Computed values

crystal & symmetry & theory & bulk modulus [GPa] \\
\hline
Pd₉Nb₂Mg & P4/mmm, no. 123 & r2SCAN & 184 \\